Calculated properties

* WAs2 (Cmc2_1, orthorhombic): r²SCAN Bader partial charge averaged over W sites 0.83 e, Bader partial charge averaged over As sites -0.41 e
* Au4Ba3Sb4 (Immm, orthorhombic): r2SCAN+rVV10 Bader partial charge averaged over Ba sites 1.36 e, Bader partial charge averaged over Au sites -0.80 e, Bader partial charge averaged over Sb sites -0.22 e
* Cu3Mn(SeO3)4 (P-1): r2SCAN+U Bader partial charge averaged over Cu sites 1.27 e, Bader partial charge averaged over Mn sites 1.59 e, Bader partial charge averaged over Se sites 2.08 e, Bader partial charge averaged over O sites -1.14 e
* MoB2 (P63/mmc): r²SCAN Bader partial charge averaged over Mo sites 0.96 e, Bader partial charge averaged over B sites -0.48 e